reaction Mo(C6H6)2* → Mo(cyclo[CCHCHCHCHCH])(C6H6)* + H* on Mo(111) / harmonic transition-state theory on rev-vdW-DF2 (remark: this method missed its lab check on barriers) / log10 of the forward rate constant in s⁻¹ (200 °C) 8.9 / log10 of the forward rate constant in s⁻¹ (300 °C) 9.8 / log10 of the forward rate constant in s⁻¹ (400 °C) 10.3 / log10 of the backward rate constant in s⁻¹ (300 °C, per site at unit coverages) -26.0 / log10 of the reaction probability per collision from the gas (300 °C) 0.0
elementary step RuCl₄* + Al* → RuCl₃* + AlCl* on Ru(0001) / harmonic transition-state theory on RPBE//rev-vdW-DF2 (remark: further bonds break past the saddle) / log10 of the forward rate constant in s⁻¹ (200 °C, per site at unit coverages) 8.9 / log10 of the forward rate constant in s⁻¹ (300 °C, per site at unit coverages) 9.5 / log10 of the forward rate constant in s⁻¹ (400 °C, per site at unit coverages) 10.0 / log10 of the backward rate constant in s⁻¹ (300 °C, per site at unit coverages) 1.2
breakdown of CHC(C)O already adsorbed on rhodium (211) into CCO* and CH* / harmonic transition-state theory on RPBE//rev-vdW-DF2 / log10 of the forward rate constant in s⁻¹ (200 °C) 2.3 / log10 of the forward rate constant in s⁻¹ (300 °C) 4.2 / log10 of the forward rate constant in s⁻¹ (400 °C) 5.6 / log10 of the backward rate constant in s⁻¹ (300 °C, per site at unit coverages) 0.5